Computed values

| crystal | symmetry | case | functional | remark | result | experimental value |
|---|---|---|---|---|---|---|
| α-molybdenum disilicide | I4/mmm | - | PBEsol | - | a-axis lattice constant 3.194 Å; c 7.829 Å; crystal density 6.325 g cm⁻³; average nearest-neighbor distance 2.590 Å; mean interatomic distance between molybdenum and its 10 nearest neighbouring atoms 2.606 Å | a = 3.2, c = 7.88 Å (tetragonal), density = 6.24 g/cm³ (C11, tetragonal, X-ray) |
| MoSTe | - | free-standing 2D crystal, two layers, parallel, S over Te | PBE+D3(BJ) | doubtful | EA 3.29 eV | - |
| hexagonal Ti4AlGaC2 | P-6m2 | 1 + 1 superlattice | RPBE | doubtful: it includes the strain energy of another functional's geometry | ΔHf -0.74 eV per atom | - |
| rock-salt HgO | Fm-3m | - | LDA | doubtful: the average over energy may be far from the value at the Fermi level itself, and can even change the other way | density of states N(E) averaged over approximately EF ± 0.4 eV 0.193 states/eV per atom | - |